{"formula": "wurtzite ZnS with Ca on 25% of the cation sites", "case": "stress-free, one quasi-random Zn36Ca12S48 cell", "xc": "r²SCAN+rVV10", "mean Z*⊥(Zn), perpendicular to c [e]": 1.96, "average cc component of the Born effective charge tensor of Zn [e]": 2.00, "mean Z*⊥(Ca), perpendicular to c [e]": 2.19, "average cc component of the Born effective charge tensor of Ca [e]": 2.41, "mean Z*⊥(S), perpendicular to c [e]": -2.01, "average cc component of the Born effective charge tensor of S [e]": -2.10}